DFT results

Within r2SCAN meta-GGA, Ba2CuAu3Ga4 (space group P-4m2) is found to have a heat of formation of -0.54 eV/atom. Within r²SCAN+U, Rb5Ti2F12 (space group P1, No. 1) is found to have a heat of formation of -3.38 eV/atom. Cs2SnS4 (space group C2/m) was studied in r²SCAN+rVV10, where its heat of formation equals -0.98 eV/atom. ZrRu2P2 (space group I4/mmm) was studied in r2SCAN meta-GGA, where its heat of formation equals -0.93 eV/atom. C6H6CuN8O4 (space group P21/c, No. 14) was studied in r²SCAN+rVV10, where its heat of formation equals -0.21 eV/atom. Within r2SCAN meta-GGA, BaSrYBiO6 (space group P222, No. 16) is found to have a heat of formation of -2.65 eV/atom. Ca3Ga2 (space group P4/mbm) was studied in r2SCAN meta-GGA, where its heat of formation equals -0.41 eV/atom. C6H4N2O2S (space group P21/c, No. 14) was studied in r²SCAN+rVV10, where its heat of formation equals -0.11 eV/atom. Within r2SCAN meta-GGA, URh2Ge2 (space group I4/mmm) is found to have a heat of formation of -0.72 eV/atom. KLi2Tl3I6 (space group C2/m, No. 12) was studied in r²SCAN+rVV10, where its heat of formation equals -1.06 eV/atom. Within r2SCAN meta-GGA, Pd2AgBi (space group Fm-3m, No. 225) is found to have a heat of formation of -0.19 eV/atom. Within r2SCAN meta-GGA, YPt3Ga2 (space group P63/mmc, No. 194) is found to have a heat of formation of -1.03 eV/atom.